- orthorhombic KCsS in Pnma, no. 62, cell parameters taken from RbKS: DFT-PBEsol conduction-band effective mass 0.29 m_0
- monoclinic Hg2MgTe3 in Cc, no. 9: revTPSS conduction-band effective mass 0.05 m_0